{"formula": "β-silicon nitride", "case": "V(N) (q = 0) defect (site 1 of 2), N-rich environment, 28 atoms per supercell", "xc": "PET-OMat-S (machine-learned potential)", "ΔE_f [eV]": 4.93}
{"formula": "Pb2TeO5", "sg": "C2/c", "case": "neutral Te-on-Pb antisite, 32-atom cell, from the pure elements", "xc": "PBE", "remark": "doubtful: it includes the strain energy of another functional's geometry", "ΔE_f [eV]": 2.35}
{"formula": "In₂CdPdLi₄", "sg": "R3m", "case": "V(Cd) (q = 0) defect, vs. pure elements, 32 atoms/cell", "xc": "PET-MAD-S 1.6 (machine-learned potential)", "ΔE_f [eV]": 1.01}
{"formula": "ordered Na₀.₅Li₀.₅S", "sg": "P3m1", "case": "V(Li) (q = 0) defect (site 3 of 4), vs. pure elements, 48 atoms/cell", "xc": "MACE-MPA-0 (machine-learned potential)", "ΔE_f [eV]": 1.92}